DFT results

| crystal | space group | system | method | remark | enthalpy of formation [eV/atom] | measured |
|---|---|---|---|---|---|---|
| tetragonal Ba$_{2}$ZrPbO$_{6}$ | P4/mmm | - | WC | - | -2.67 | - |
| tetragonal Na$_{2}$Au$_{2}$SeTe | P4mm | - | revPBE | doubtful: it includes the strain energy of another functional's geometry | -0.37 | - |
| tetragonal BaSnHf$_{2}$O$_{6}$ | P4/mmm | - | revPBE | doubtful: it includes the strain energy of another functional's geometry | -2.81 | - |
| orthorhombic Hf$_{2}$Mo$_{2}$CN | Cmmm | - | rSCAN | doubtful: it includes the strain energy of another functional's geometry | -0.75 | - |
| trigonal NbSi$_{7}$C$_{8}$ | P3m1 | - | DFT-LDA | - | -0.14 | - |
| rhombohedral CdHgAsBr | R3m | - | PET-OMat-S+D3(BJ) (machine-learned potential) | - | -0.23 | - |
| tetragonal GePb$_{3}$ | P$\bar{4}$m2 | - | DFT (r2SCAN) | - | 0.23 | - |
| tetragonal Bi$_{2}$ScAlO$_{6}$ | P4/mmm | - | DFT (PBEsol) | - | -2.10 | - |
| cubic boron phosphide | - | - | PET-MAD-S 1.6 (machine-learned potential) | - | -0.50 | formation enthalpy = -115.5 kJ/mol (cubic, 298 K) |
| trigonal ordered CuCl$_{0.75}$Br$_{0.25}$ | P3m1 | - | r2SCAN+D3(BJ) | doubtful: it includes the strain energy of another functional's geometry | -0.50 | - |
| Pt3CuAl4 | R3 | - | DFT-LDA | - | -0.88 | - |
| Ge2BiSbTe5 | Cm | - | DFT (PBEsol) | - | -0.08 | - |
| tetragonal Sr$_{3}$Sc$_{3}$In$_{2}$C$_{2}$ | P$\bar{4}$m2 | - | DFT-LDA | - | -0.18 | - |
| rhombohedral TiSiC$_{2}$ | R3m | - | MACE-MPA-0 (machine-learned potential) | - | -0.07 | - |
| AgInPBr | P2/m | - | DFT (r2SCAN) | - | -0.28 | - |
| monoclinic ordered InP$_{0.375}$As$_{0.625}$ | Pm | Pm-ordered, unlike-pair fraction 42% | SevenNet-0 (machine-learned potential) | - | -0.22 | - |
| ZrHf₂GeSe₈ | R3m | - | DFT (PBE) | - | -0.78 | - |
| PbGeO2 | Cmc21 | - | DFT-LDA | doubtful: it includes the strain energy of another functional's geometry | -1.28 | - |
| tetragonal HfNi$_{2}$Si$_{2}$ | I4/mmm | - | DFT (PBEsol) | doubtful: it includes the strain energy of another functional's geometry | -0.83 | - |
| rhombohedral ordered Mg$_{0.4}$Zn$_{0.6}$O | R3m | - | SevenNet-0 (machine-learned potential) | - | -1.94 | - |
| rhombohedral ordered In$_{0.5}$Ga$_{1.5}$O$_{3}$ | R3 | - | DFT (PBEsol) | - | -1.86 | - |
| rhombohedral NiAgCu$_{2}$ | R3m | - | DFT (PBEsol) | - | 0.14 | - |
| CoSnH3 | Cmcm | - | DFT-LDA | - | -0.01 | - |
| monoclinic CoAg$_{2}$Cu | P2/m | - | DFT (PBEsol) | - | 0.33 | - |